DFT results

Compound & System & Method & Remark & Reaction energy of the ligand's uptake [eV] \\
\hline
HfF4 (-111) surface & reaction Hf(OCH3)2* + F* + Si(CH3)3(OCH3)(g) → Hf(OCH3)3* + SiF(CH3)3(g) at a top Hf atom (originally bonded to 6 F), 1.78 nm² cell & HSE06-D3(BJ)//r²SCAN+rVV10 & not checked against measurements; a state may be metastable & -0.28 \\
fluorinated m-HfO2(-111) with 18.3 F/nm² & reaction Hf(OH)* + F* + H2O(g) → Hf(OH)2* + HF(g) at a top Hf atom (originally bonded to 6 F; already out on the surface, 6.3 Å from its lattice site), in a rebuilt form of the surface, 1.31 nm² cell & RPBE//r²SCAN+rVV10 & not checked against measurements; the surface has many rebuilt forms, and lower ones may exist; the surface is metastable, as it has a lower form & 0.31 \\
a-ZrF4 & reaction Zr* + CO(g) → Zr(CO)* at a top Zr atom (originally bonded to 6 F), 1.39 nm² cell & ωB97M-V//r²SCAN+rVV10 & not checked against measurements; one site of one small amorphous model & -0.31 \\
clean (010) facet of β-Ga2O3 & reaction Ga(acnac)* + Hacnac(g) → Ga(acnac)2* + H* (on O) (acnac = 4-iminopent-2-en-2-olate) at a top Ga atom (originally bonded to 3 O), 1.37 nm² cell & ωB97M-V//r²SCAN+rVV10 & not checked against measurements; the surface is metastable, as it has a lower form & -2.02 \\
rutile-structured SnO2(110) after surface fluorination to 9.3 F/nm² & reaction Sn(OiPr)2* + F* + iPrOH(g) → Sn(OiPr)3* + HF(g) at a top Sn atom (originally bonded to 5 O and 1 F), 1.29 nm² cell & RPBE//r²SCAN+rVV10 & not checked against measurements; a state may be metastable; sensitive to the slab's thickness & 0.98 \\
SnF4 (001) surface & reaction Sn(C2H5)* + F* + C2H6(g) → Sn(C2H5)2* + HF(g) at a top Sn atom (originally bonded to 6 F), 1.65 nm² cell & RPBE//r²SCAN+rVV10 & not checked against measurements; a state may be metastable & 2.32 \\
bare bixbyite In2O3(111) & reaction InCl3(THF)* + THF(g) → InCl3(THF)2* at a top In atom (originally bonded to 5 O), 1.78 nm² cell & ωB97M-V//r²SCAN+rVV10 & not checked against measurements; a state may be metastable & -0.94 \\
GaF3(01-12) with one added GaF3 unit & reaction Ga(HCOO)* + F* + HCOOH(g) → Ga(HCOO)2* + HF(g) at the added Ga atom (originally bonded to 6 F), 2.01 nm² cell & RPBE//r²SCAN+rVV10 & not checked against measurements; a state may be metastable & -0.12 \\